Calculations on AuCu2 (space group Fd-3m) with DFT-PBE yield a lowest optical phonon at the zone centre (negative if imaginary) of 69.90 cm⁻¹.
Calculations on InCuGa2O4 (space group P-6m2) with DFT-PBEsol yield a lowest optical phonon at the zone centre (negative if imaginary) of 43.65 cm⁻¹.
With DFT (LDA), we obtain for Pt5SiZn (space group P4/mmm) a lowest optical phonon at the zone centre (negative if imaginary) of 62.03 cm⁻¹.
With SevenNet-l3i5 (machine-learned potential), we obtain for Ba2TiPbO6 (space group P4/mmm) a lowest optical phonon at the zone centre (negative if imaginary) of -331.5 cm⁻¹.